DFT results

Task: estimate the r2SCAN result for LaYSc2O6 in P42mc.
Answer: formation energy -3.82 eV/atom

Q: What does r2SCAN+rVV10 give for Ni3In2Bi5 in P4/mmm?
A: The volume is 22.3 Å³/atom.

Task: estimate the r2SCAN+rVV10 result for AgCu2SbO4 in Amm2.
Answer: volume 13.7 Å³/atom

Q: What does r2SCAN+rVV10 give for MgNi4S5 in I4/mmm?
A: The volume is 18.8 Å³/atom.